Sn2N2Se in P63/mmc was studied in HSE06, where its calculated band-gap energy equals 0.00 eV.
Hf5Mo4Fe in P4/mmm, No. 123 was studied in SevenNet-l3i5 (machine-learned potential), where its frequency of the lowest Γ-point optical mode (negative values denote imaginary frequencies) equals 28.40 cm⁻¹.
Within LDA, Fe2P2O7 in C2/m, No. 12 (under uniaxial strain of +1% in the [010] direction, other dimensions fixed) is found to have a magnetization M of 0.73 μB per atom.
Within GGA-PBEsol, Ni4SnSb in P4mm, No. 99 is found to have a near-Fermi-level density of states (DOS, window half-width ≈ 0.2 eV) of 0.673 states/eV per atom.